Computed values

1. tetragonal NbPd2Cu (space group I4/mmm): r2SCAN meta-GGA electric field gradient Vzz at Nb 2.81 ×10²¹ V/m², EFG asymmetry (Nb) 0.00, magnitude of CQ(Nb) 21.7 MHz, max. NQR freq. (Nb) 3.62 MHz, electric field gradient Vzz at Pd -1.16 ×10²¹ V/m², EFG asymmetry (Pd) 0.00
2. trigonal NaTlBaCl6 (space group P312): r²SCAN+rVV10 electric field gradient Vzz at Na 0.116 ×10²¹ V/m², EFG asymmetry (Na) 0.00, magnitude of CQ(Na) 0.292 MHz, max. NQR freq. (Na) 0.146 MHz, electric field gradient Vzz at Tl -0.69 ×10²¹ V/m², EFG asymmetry (Tl) 0.00